DFT results

Within rev-vdW-DF2, loss of one H atom from adsorbed CH<sub>2</sub>NH<sub>2</sub> to the surface, forming CHNH<sub>2</sub>* and H*, on Si-terminated Mo<sub>5</sub>Si<sub>3</sub>(110) (remark: not checked against measurements) is found to have a reaction energy (each species adsorbed separately) of -0.06 eV. cobalt at a Σ3 (112)[1-10] symmetrical tilt grain boundary in face-centered cubic iridium (substituting for Ir, 2.76 solute atoms per nm²) was studied in PBEsol + Landauer transport (remark: the same calculation in r2SCAN missed its lab check on pure metals' clean boundaries; the functionals differ widely on the added resistance; what a magnetic solute adds depends strongly on the functional; the functionals differ on the solute's moment; may not be converged), where its specific resistance of one spin channel alone (spin up) equals 1.33 fΩ m² and its specific resistance of one spin channel alone (spin down) equals 1.18 fΩ m².